DFT results

P at the [1-210](10-13) STGB in hcp Ru (tilt axis [1-210], boundary plane (10-13)), most stable interstitial site, solute coverage of 1 atom per 0.67 nm² / r²SCAN (remark: this method missed its lab check) / dopant or impurity segregation energy, bulk Ru substitutional site as zero (negative if trapped): -0.85 eV